DFT results

Compound  Case  Method  Remark  ⁹¹Zr nuclear quadrupole coupling constant (NQCC) [MHz]  ηQ  Spin density integrated over the atom's Voronoi cell [electrons]  Integrated s spin density inside the atomic PAW sphere [electrons]  Local p-channel spin population (PAW-sphere projection) [electrons]  Nd↑ − Nd↓ in the atom's PAW sphere [electrons]
baddeleyite (ZrO2)  complex formed by substitutional Hf on the Zr site and substitutional C on the O site, charge -1, spin 1/2, on the O site with 4 Zr at a mean 2.21 Å, about C1 symmetry, nucleus: Zr with 6 O at 2.06 to 2.33 Å and 1 C at 2.19 Å, 2.19 Å from the atom with the most spin  HSE06  this charge is never the stable one  -26.6  0.64  0.024  0.005  0.004  0.009